Simulation summary

LAK predicts that CaTiIrAl in #129 (-1.5% biaxial strain in the (110) plane) has an energy difference ΔE with respect to the unstrained lattice of 5.335 meV atom⁻¹ and a mean biaxial stress (tension positive) of -3.001 GPa.
PET-MAD-S 1.6 (machine-learned potential) gives Y3PdIn5 in #189 (-0.75% uniaxial strain along [1-100]) an energy difference ΔE with respect to the unstrained lattice of 0.424 meV atom⁻¹ and a σ (uniaxial, tension positive) of -0.725 GPa.
LDA gives In2B2Al3As7 in #160 (-3% biaxial strain in the (0001) plane, other dimensions held) an energy difference ΔE with respect to the unstrained lattice of 22.56 meV atom⁻¹ and a mean biaxial stress (tension positive) of -5.928 GPa.
vdW-DF-cx gives beta-BaCu2S2 (-1.5% uniaxial strain along [110]) an energy difference ΔE with respect to the unstrained lattice of 1.140 meV atom⁻¹ and a σ (uniaxial, tension positive) of -1.279 GPa.